Calculated properties

r2SCAN run on Pt3Ga [P4/mbm] finished: reflectivity (450 nm) = 63 %, reflectivity (550 nm) = 58 %, reflectivity (633 nm) = 59 %, reflectivity (650 nm) = 59 %